Calculated properties

At the DFT-r2SCAN level, the NbB–BeTe (110) interface shows an interfacial energy of 1.63 J m⁻².
According to DFT-r2SCAN, the IrSi–ZnTe (110) interface has an interfacial energy of 1.42 J m⁻².
According to DFT-r2SCAN, the OsO2–AlN (10-10) interface has an interfacial energy of -0.67 J m⁻².
According to DFT-r2SCAN, the Os–AlN (10-10) interface has an interfacial energy of 3.78 J m⁻².
According to DFT-r2SCAN, the Ni2Si–GaP (100) interface has an interfacial energy of 1.39 J m⁻².
At the DFT-r2SCAN level, ZrSi2 on F-terminated diamond(110) shows an interfacial energy of -3.16 J m⁻².
At the DFT-r2SCAN level, the PdSi–Si (111) interface shows an interfacial energy of 1.00 J m⁻².
At the DFT-r2SCAN level, Os on c-BN(001) shows an interfacial energy of 5.37 J m⁻².